1. K2CeSi3O9 (space group No. 176): r2SCAN shifted to the HSE06 gap long-wavelength refractive index 1.65, high-frequency dielectric constant 2.72, real part of the complex refractive index at 589 nm 1.68, birefringence Δn at long wavelengths 0.033, Δn(589 nm) 0.039, Abbe no. 32
2. CaSnS2 (calcium tin sulfide) (space group No. 31): r2SCAN shifted to the HSE06 gap long-wavelength refractive index 3.28, high-frequency dielectric constant 10.7, real part of the complex refractive index at 589 nm 3.80, birefringence Δn at long wavelengths 0.828, Δn(589 nm) 1.198, direct absorption edge (α = 1 μm⁻¹) 0.98 eV
3. C21H14O2S (space group P21): r2SCAN+rVV10 shifted to the HSE06 gap long-wavelength refractive index 1.99, high-frequency dielectric constant 3.95, real part of the complex refractive index at 589 nm 1.80, birefringence Δn at long wavelengths 0.478, Δn(589 nm) 0.198, direct absorption edge (α = 1 μm⁻¹) 1.82 eV
4. KLiCeBr6 (space group P-31c): r2SCAN+rVV10 shifted to the HSE06 gap long-wavelength refractive index 1.87, high-frequency dielectric constant 3.51, real part of the complex refractive index at 589 nm 2.00, birefringence Δn at long wavelengths 0.032, Δn(589 nm) 0.048, direct absorption edge (α = 1 μm⁻¹) 2.82 eV
5. C28H26CuN4O10 (space group P-1): r2SCAN+rVV10 shifted to the HSE06 gap long-wavelength refractive index 1.69, high-frequency dielectric constant 2.86, real part of the complex refractive index at 589 nm 1.72, birefringence Δn at long wavelengths 0.232, Δn(589 nm) 0.256, Abbe no. 32
6. Ra2SrRhO6 (space group Fm-3m): r2SCAN shifted to the HSE06 gap long-wavelength refractive index 2.60, high-frequency dielectric constant 6.76, real part of the complex refractive index at 589 nm 2.82, direct absorption edge (α = 1 μm⁻¹) 1.70 eV, calculated energy difference ΔE (absorption onset minus band gap) 0.39 eV, direct absorption edge (α = 10 μm⁻¹) 1.82 eV
7. ordered Cs0.5Na0.5NO3 (space group No. 15): r2SCAN shifted to the HSE06 gap long-wavelength refractive index 1.55, high-frequency dielectric constant 2.41, real part of the complex refractive index at 589 nm 1.57, birefringence Δn at long wavelengths 0.200, Δn(589 nm) 0.214, Abbe no. 44
8. AgBiF4 (silver bismuth fluoride) (space group No. 141): r2SCAN shifted to the HSE06 gap + SOC long-wavelength refractive index 1.79, high-frequency dielectric constant 3.21, real part of the complex refractive index at 589 nm 1.83, birefringence Δn at long wavelengths 0.005, Δn(589 nm) 0.004, Abbe no. 31
9. TlSbCl6 (space group No. 15): r2SCAN+rVV10 shifted to the HSE06 gap long-wavelength refractive index 1.96, high-frequency dielectric constant 3.86, real part of the complex refractive index at 589 nm 2.02, birefringence Δn at long wavelengths 0.018, Δn(589 nm) 0.023, Abbe no. 20
10. PON (space group Cc): r2SCAN shifted to the HSE06 gap long-wavelength refractive index 1.77, high-frequency dielectric constant 3.12, real part of the complex refractive index at 589 nm 1.79, birefringence Δn at long wavelengths 0.121, Δn(589 nm) 0.130, Abbe no. 59
11. TmHO (space group No. 216): r2SCAN shifted to the HSE06 gap (remark: 4f levels left out) long-wavelength refractive index 2.03, high-frequency dielectric constant 4.11, real part of the complex refractive index at 589 nm 2.07, Abbe no. 33, direct absorption edge (α = 1 μm⁻¹) 5.66 eV, calculated energy difference ΔE (absorption onset minus band gap) 0.56 eV
12. Bi2MgMnS4Cl2 (space group No. 12): r2SCAN shifted to the HSE06 gap long-wavelength refractive index 2.62, high-frequency dielectric constant 6.87, real part of the complex refractive index at 589 nm 2.84, birefringence Δn at long wavelengths 0.302, Δn(589 nm) 0.411, direct absorption edge (α = 1 μm⁻¹) 2.68 eV
13. Cs3GdF6 (cesium gadolinium fluoride) (space group No. 87): r2SCAN shifted to the HSE06 gap long-wavelength refractive index 1.47, high-frequency dielectric constant 2.17, real part of the complex refractive index at 589 nm 1.48, birefringence Δn at long wavelengths 0.004, Δn(589 nm) 0.004, Abbe no. 87
14. K3Tl2Br5 (potassium thallium bromide) (space group No. 12): r2SCAN+rVV10 shifted to the HSE06 gap long-wavelength refractive index 1.84, high-frequency dielectric constant 3.37, real part of the complex refractive index at 589 nm 1.89, birefringence Δn at long wavelengths 0.010, Δn(589 nm) 0.013, Abbe no. 21
15. CsVO(SO4)2 (space group P21/c): r2SCAN shifted to the HSE06 gap long-wavelength refractive index 1.75, high-frequency dielectric constant 3.08, real part of the complex refractive index at 589 nm 1.81, birefringence Δn at long wavelengths 0.047, Δn(589 nm) 0.085, Abbe no. 15
16. NaAgBi2S4 (space group I-4m2): r2SCAN shifted to the HSE06 gap long-wavelength refractive index 3.96, high-frequency dielectric constant 15.7, real part of the complex refractive index at 589 nm 4.18, birefringence Δn at long wavelengths 0.933, Δn(589 nm) 0.714, direct absorption edge (α = 1 μm⁻¹) 0.96 eV